Calculated properties

Crystal & Space group & Theory & Remark & ΔE$_{f}$ [eV per atom] \\
\hline
rhombohedral Ca1 Ga3 Ni4 & R$\bar{3}$m & MACE-MPA-0 (machine-learned potential) & - & -0.36 \\
cubic La2 Ni2 O7 & Fd$\bar{3}$m & hybrid DFT (HSE06) & - & -1.86 \\
orthorhombic Ca1 Fe1 Ge2 & Cmcm & mBEEF & doubtful: it includes the strain energy of another functional's geometry & -0.32 \\
tetragonal Pd1 Ru3 Sc4 & I4/mmm & DFT-PBEsol & - & -0.66 \\
trigonal Al1 Ga1 Np1 & P3m1 & DFT-PBEsol & - & -0.04 \\
monoclinic titanium tritelluride & P2$_{1}$/m & HSE06+D3(BJ) & doubtful: it includes the strain energy of another functional's geometry & -0.59 \\
Co6PdGe4 & P3m1 & hybrid DFT (HSE06) & doubtful & -0.15 \\
tetragonal In2 O8 Zn5 & I$\bar{4}$m2 & SevenNet-0 (machine-learned potential) & - & -1.38 \\